First-principles data

formula; symmetry; method; remark; ΔE_mix vs. Cmmm Pb₂Sn₂SeTe₃ and Cmmm Pb₂Sn₂SeS₃ [meV per atom]
Pb₄Sn₄Se₂Te₅S; C2/m, No. 12; HSE06 hybrid DFT; doubtful: the cell and its end members may not have kept one structure; 6.624
Pb₄Sn₄Se₂TeS₅; Immm, No. 71; DFT (PBEsol); doubtful: the cell and its end members may not have kept one structure; 21.67
Pb4Sn4Se2Te3S3; C2/m; vdW-DF2; doubtful: it includes the strain energy of another functional's geometry; 23.18